Calculated properties

At the rVV10 level, a sheet of Na2TcI6 in R-3 (1 layer) shows a formation energy from the elements of -0.77 eV/atom.

At the r2SCAN level, neutral antisite Y on the Pt sublattice (Y_Pt) in intermetallic YPtAuIn in F-43m (32-atom cell, from the pure elements) shows a formation enthalpy of 1.68 eV.

According to MS1, a neutral Nb monovacancy (V_Nb) in intermetallic NbNiSn in F-43m (24-atom cell, from the pure elements) (remark: doubtful: it includes the strain energy of another functional's geometry) has a formation enthalpy of -0.88 eV.

According to optPBE-vdW, lead niobium fluoride (PbNbF6) in Fm-3m (remark: doubtful: a missing or small moment may come from starting with too little spin, or none) has a density of electronic states g(E) within roughly 0.2 eV on either side of the Fermi level of 1.862 states/eV per atom.

According to PET-OMAD-S (machine-learned potential), Mo3 P6 Sb2 W1 in Cm has a volume of 16.0 Å3/atom.

According to HSE06, rhombohedral barium titanate has a calculated largest gap near E_F of 4.111 eV and a calculated gap between the highest occupied and lowest unoccupied levels of 4.111 eV. Experiment gives BaTiO3 (perovskite) a band gap of 3.2 eV (approximate, undoped).

According to PBEsol, intermetallic Ti4Nb4Mo7Pb in Imma (far pair) (remark: doubtful) has a pair interaction energy E_int (negative values indicate attraction) of 0.448 eV.

At the PET-OMat-S (machine-learned potential) level, a Fe-on-Al substitution (Fe_Al) (site 2 of 2) in intermetallic Co4GaAl3 in Pmmm (1 in 12) shows a substitutional energy of 1.16 eV.